1. TaNi2Se2 in Pnma: r²SCAN+rVV10 net magnetic moment 0.00 μB/atom
2. AgF7Fe2 in P-1, (100) slab: DFT-r2SCAN surface energy 0.42 J/m2
3. As2OSr4 in I4/mmm, (103) slab: r²SCAN+rVV10 surface energy 0.86 J/m2
4. CdHLiO4Si in P2_1: DFT-HSE06 computed band gap 4.53 eV
5. Ca3SbN in P63/mmc: DFT-r2SCAN net magnetic moment 0.00 μB/atom
6. ZrNbNi3Si in R3m: DFT-r2SCAN net magnetic moment 0.38 μB/atom
7. NaLi5BeTe4 in C2/c: DFT-HSE06 computed band gap 3.02 eV
8. FeO5Re in P4/n: r²SCAN+U shear modulus 23 GPa, Young's modulus 53 GPa
9. GeMg2O4 in Fd-3m: DFT-HSE06 computed least direct gap 5.25 eV, density 4.39 g/cm³; vs expt.: density = 4.38 g/cm³ (spinel); GeMg2O4 (spinel, Fd-3m): optical gap = 5.1 eV (film, spectroscopic ellipsometry)
10. Sn2GeS3 in Pnma: DFT-HSE06 computed least direct gap 1.41 eV, computed band gap with spin-orbit coupling 0.99 eV
11. Ge16Hf15Mo in Cm: DFT-r2SCAN formation energy -0.62 eV/atom
12. AgCd7Mg8Te16 in P1: DFT-r2SCAN net magnetic moment 0.00 μB/atom